With r2SCAN+rVV10, we obtain for Rb2VBrCl6 (C2, no. 5) a formation enthalpy of -1.66 eV per atom.

With DFT-r2SCAN, we obtain for Mg6RhIn (R-3m, no. 166) a formation enthalpy of -0.18 eV per atom.

With DFT-r2SCAN, we obtain for Pr6Fe13Tl (I4/mcm, no. 140) a formation enthalpy of -0.03 eV per atom.

With DFT-r2SCAN, we obtain for YIrSi3 (I4mm, no. 107) a formation enthalpy of -0.83 eV per atom.

With DFT-r2SCAN, we obtain for HfAuZn (P-6m2, no. 187) a formation enthalpy of -0.42 eV per atom.

Calculations on BiFeOTe2 (P1, no. 1) with DFT-r2SCAN yield a formation enthalpy of -0.45 eV per atom.

Calculations on NiInNbS3 (Cmcm, no. 63) with DFT-r2SCAN yield a formation enthalpy of -0.81 eV per atom.

Calculations on CsPb2NpO6 (R3) with DFT-r2SCAN yield a formation enthalpy of -1.99 eV per atom.

Calculations on Rb2ScV3F12 (R-3m) with r2SCAN+U yield a formation enthalpy of -3.38 eV per atom.

Calculations on Sc6Co2Au (Immm, no. 71) with DFT-r2SCAN yield a formation enthalpy of -0.33 eV per atom.

With DFT-r2SCAN, we obtain for BaAl3 (P6_3/mmc, no. 194) a formation enthalpy of -0.20 eV per atom.

Calculations on Pd6CuBi (P4/mmm, no. 123) with DFT-r2SCAN yield a formation enthalpy of -0.14 eV per atom.

With DFT-r2SCAN, we obtain for La3CuAl3Sn2 (P-62m, no. 189) a formation enthalpy of -0.60 eV per atom.

With DFT-r2SCAN, we obtain for TiNb2Mo6 (P-1, no. 2) a formation enthalpy of -0.09 eV per atom.

With r2SCAN+rVV10, we obtain for Tl2Ba(SeO3)2 (R-3m, no. 166) a formation enthalpy of -1.36 eV per atom.

Calculations on Ru2TaIn (P4/mmm, no. 123) with DFT-r2SCAN yield a formation enthalpy of -0.41 eV per atom.